First-principles data

DFT-r2SCAN gives Al₆C₃N₂ (No. 166) a cohesive energy Ec of 5.44 eV/atom.

DFT-r2SCAN gives Fe7MoSe16 (R-3) a cohesive energy Ec of 3.52 eV/atom.

DFT-r2SCAN predicts that ZrNbO₄F (No. 17) has a cohesive energy Ec of 6.68 eV/atom.